Calculated properties

Formula	Symmetry	Functional	Elastic constant C$_{44}$ [GPa]	Poisson's ratio (Voigt–Reuss–Hill average)	Isotropic aggregate V$_P$ [km/s]	Shear sound speed (polycrystalline) [km/s]	Debye temperature derived from elastic moduli [K]
ScInAl2N4	R-3m	PET-OMAD-S (machine-learned potential)	122.0	0.231	8.489	5.022	767.3
Li$_2$Sc$_2$Sr$_3$O$_5$Se$_2$	I4/mmm	MACE-MPA-0 (machine-learned potential)	45.04	0.242	5.583	3.256	419.5